trigonal europium magnesium bismuth antimonide EuMg₅Bi₂Sb₂ (P3̄m1, no. 164) by r²SCAN -> volume 28.7 Å³/atom